First-principles data

Within LAK on r2SCAN geometries, an In atom (bonded to 5 O; 3.67 Å from the defect) at interstitial H (charge -1; as H on metal; nearest metals Zn at 1.7 Å, In at 1.8 Å, Zn at 2.9 Å, Ga at 3.2 Å and In at 3.4 Å) in a-InGaZnO4 (cooling rate 270 K/ps) (remark: such values missed their lab check, which had only other elements; a learned potential made the glass; usually not the lowest form at this charge; includes a lasting rearrangement of the glass) is found to have a ¹¹⁵In NQCC (C_Q) of 273 MHz.